Simulation summary

| formula | space group | case | functional | remark | result |
|---|---|---|---|---|---|
| HfNi₂Si₂ | I4/mmm, No. 139 | - | r2SCAN | without LO-TO splitting | ω_max(Γ) 514 cm^-1 |
| weberite (AlF₇MgNa₂) | - | p-type conduction | r2SCAN with spin–orbit coupling | The holes are so heavy that they may hop rather than move in bands, which the calculation assumes | Seebeck coefficient at 600 K and a carrier concentration of 1e+18 cm⁻³ 851 μV/K; Seebeck coefficient at 600 K and a carrier concentration of 1e+19 cm⁻³ 652 μV/K; Seebeck coefficient at 600 K and a carrier concentration of 1e+20 cm⁻³ 454 μV/K; Seebeck coefficient at 600 K and a carrier concentration of 1e+21 cm⁻³ 256 μV/K |
| InNi₂O₆Sb | R3, No. 146 | - | r2SCAN+U and HSE06 | signs depend on the cell's orientation | piezoelectric constant d11 -1.5 pC/N; piezoelectric constant d14 0.3 pC/N; piezoelectric constant d15 3.0 pC/N; piezoelectric constant d22 0.9 pC/N; piezoelectric constant d31 0.7 pC/N; piezoelectric constant d33 -2.6 pC/N |
| CaMg₃O₄ | Pmmm, No. 47 | at a temperature of 600 K | r2SCAN | - | κL along a in a single 100 nm grain 4.9 W/(m K); b-axis κph within one 100 nm crystallite 3.6 W/(m K); lattice contribution to the thermal conductivity along c within one grain of size 100 nm 3.4 W/(m K) |
| In₄O₉Sc₂ | P-3c1, No. 165 | CB electrons | HSE06 with spin–orbit coupling | - | Seebeck coefficient at 900 K and a carrier concentration of 1e+18 cm⁻³ -495 μV/K; Seebeck coefficient at 900 K and a carrier concentration of 1e+19 cm⁻³ -300 μV/K; Seebeck coefficient at 900 K and a carrier concentration of 1e+20 cm⁻³ -126 μV/K |
| OSc₂Y₂ | P4/mmm, No. 123 | - | r2SCAN | - | ωp (E ∥ a) 3.2 eV; ωp (E ∥ c) 3.7 eV |
| AgGaSnTe₄ | I-4, No. 82 | - | HSE06 with spin–orbit coupling | - | S_undoped(600 K) with DOS scattering 170 μV/K; S_undoped(900 K) with DOS scattering 31 μV/K |
| ordered Mg₀.₅Hg₀.₅Se | Cm, No. 8 | at a temperature of 300 K | r2SCAN+rVV10 | - | 3rd-order/2nd-order force ratio in percent for thermal displacements with classical statistics 23; percent of heat-carrying phonon scattering due to four-phonon processes 31; wave-like tunneling share of κL in percent 9 |
| AlScSe₅Sr₂ | Cmc2₁, No. 36 | - | r2SCAN and r2SCAN+rVV10 | - | high-frequency dielectric constant 5.92; ε0 − ε∞ 7.65; real part of the refractive index 2.43; optical birefringence 0.095; normal-incidence reflectance below the band gap 0.174; electronic polarizability 34.2 Å³ per formula unit |
| C₈H₇BrO | Cc, No. 9 | - | r2SCAN+rVV10 | - | F_vib(50 K) 205 meV per atom; F_vib(100 K) 203 meV per atom; F_vib(200 K) 196 meV per atom; F_vib(298 K) 186 meV per atom; F_vib(600 K) 134 meV per atom; F_vib(1000 K) 28 meV per atom |
| SbSeTe | C2/m, No. 12 | - | HSE06 with spin–orbit coupling | - | ni(300 K) 1.2e+17 cm^-3; ni(600 K) 3.7e+18 cm^-3; ni(900 K) 1.9e+19 cm^-3 |
| T′-Sm2CuO4 | I4/mmm | - | r2SCAN | has imaginary modes | minimum phonon frequency (negative if imaginary) -55 cm^-1; max. phonon frequency 607 cm^-1; ωLO,max at Γ 599 cm^-1 |
| barium pyroarsenate (Ba₂As₂O₇) | P-1, No. 2 | - | r2SCAN | without LO-TO splitting | ω_max(Γ) 902 cm^-1 |
| Cu₂C₅NH₄SBr | Pc, No. 7 | - | r2SCAN | - | wavenumber of the highest-lying longitudinal polar phonon 3186 cm^-1 |
| BeCdS₂ | Pmc2₁, No. 26 | - | r2SCAN | signs depend on the cell's orientation | second harmonic generation (SHG) coefficient d33 12.2 pm/V; second harmonic generation (SHG) coefficient d32 -6.77 pm/V; second harmonic generation (SHG) coefficient d31 -1.39 pm/V |
| chromous orthosilicate (Cr₂SiO₄) | Fddd, No. 70 | at a temperature of 600 K | r2SCAN+U | - | 50% quantile of the κL-weighted phonon frequency distribution for a 100 nm grain size 109 cm^-1; 90% quantile of the κL-weighted phonon frequency distribution for a 100 nm grain size 252 cm^-1 |